First-principles data

rutile SnO2, (In_{Sn}–N_{O}) defect complex, charge +3, spin 1/2, about C1 symmetry, nucleus: Sn with 6 O at 2.02 to 2.24 Å, 3.1 Å from the atom with the most spin; PBEsol on HSE06 geometries (remark: the isotropic part lacks core polarization); a_iso(¹¹⁹Sn) -338 MHz; A_dip(¹¹⁹Sn) (A∥ = A_iso + 2A_dip) -13.9 MHz